DFT results

Formula  Symmetry  Case  Method  ¹³C hyperfine tensor eigenvalue with the smallest absolute value [MHz]  Intermediate-magnitude principal value of the ¹³C hyperfine tensor [MHz]  Largest-magnitude principal value of the ¹³C hyperfine tensor [MHz]  Core-polarization contribution to the ¹³C isotropic hyperfine coupling constant [MHz]
4H-SiC  P63mc  Os on Si's site, 4H polytype, charge +1, spin 1/2, on the quasi-cubic site of Si, about Cs symmetry, nucleus: C with 4 Si at 1.87 to 1.89 Å, 4.38 Å from the atom with the most spin, mean of 2 alike  HSE  1.26  1.36  3.92  -0.77
C  Fd-3m  Be on C's site next to Sn on C's site, charge +1, spin 1/2, about Cs symmetry, nucleus: C with 3 C at 1.50 to 1.52 Å and 1 Sn at 2.00 Å, with the most spin, mean of 2 alike  HSE  8.37  8.64  78.5  -27.5